* Nb$_{2}$MgB$_{6}$ (P6/mmm): vdW-DF-cx mean density of states in a window of roughly ±0.2 eV centred on E$_{F}$ 0.163 states/eV per atom
* TiRb$_{2}$H$_{5}$ (P4/mmm): PBEsol+DMFT maximum PM-phase persistent d-shell moment 1.020 Bohr magnetons, highest instantaneous on-site magnetic moment of the d electrons 1.507 Bohr magnetons
* CoLaAs (I4$_{1}$md): LDA volume 19.2 Å3/atom
* HfNb2P (Cmcm), at 5 GPa: r2SCAN lattice parameter along the a axis 3.473 Å, cell parameter along the b axis 9.797 Å, length of lattice vector c 7.949 Å, ρ 9.707 g/cc, average nearest-neighbor distance 2.570 Å, smallest first-neighbour distance of hafnium 2.707 Å
* Zn$_{3}$Cu$_{2}$CaO$_{6}$ (P31m): r2SCAN compression modulus 133 GPa
* Zn$_{4}$Ru$_{2}$Sc$_{3}$ (C2/m): PET-OMat-S (machine-learned potential) (remark: without LO-TO splitting) maximum zone-center phonon frequency (no LO-TO splitting) 263 1/cm
* Al$_{4}$Cu$_{5}$Co (P3m1): HSE06 (remark: doubtful: the run may have ended in a false, metastable or unconverged electronic or spin state) volume 13.6 Å3/atom
* Cu$_{3}$CdTi$_{8}$ (C2/m), +2.4% axial strain in the [001] direction: HLE17 mean density of states in a window of roughly ±0.4 eV centred on E$_{F}$ 1.207 states/eV per atom
* CO$_{2}$ (P4$_{2}$/mnm), at p = 2 GPa: r2SCAN+D3(BJ) frequency of the lowest Γ-point optical mode (negative values denote imaginary frequencies) 129.1 1/cm
* InRh$_{2}$Mn (P4/mmm), -1% isotropic strain within the (001) plane: AM05 magnetic moment per atom 1.10 Bohr magnetons per atom
* FeKO$_{3}$ (Pm$\bar{3}$m), moments aligned in the same direction: r2SCAN magnetic moment per atom 0.86 Bohr magnetons per atom
* Pd$_{5}$MnAs (P4/mmm), (001)-plane biaxial strain: -3%, cell clamped out of plane: PET-OMat-S (machine-learned potential) (remark: not the ground state) strain-induced change in total energy 30.62 meV/atom, mean biaxial stress (tension positive) -11.20 GPa